First-principles data

## zincblende CdTe, Pt interstitial (Pt_i)
DD-RSH-CAM results
remark: a lower state may be missing; a further charge may be stable; this method missed its lab check
maximum stable charge state, q_max: 1 e
lowest stable charge state: 0.00 e